Simulation summary

According to HSE06, a niobium–carbon defect pair (Nb_Zr–C_O) in monoclinic zirconia (charge -2, spin 1/2, on the O site with 4 Zr at a mean 2.21 Å, about C1 symmetry, nucleus: Zr with 6 O at 2.08 to 2.30 Å and 1 C at 2.15 Å, 3.3 Å from the atom with the most spin) (remark: hardly checked against measurements for such a metal; the isotropic part lacks core polarization) has a ⁹¹Zr anisotropic hyperfine coupling constant b (A∥ = a + 2b) of 0.42 MHz.